DFT results

Compound & Symmetry & Case & Theory & Density of states within about 0.4 eV of the Fermi level [states/eV per atom] \\
\hline
Mg2Pd9In & P4/mmm & neutral In-on-Pd antisite (site 4 of 4), 24-atom cell & r2SCAN meta-GGA & 0.644 \\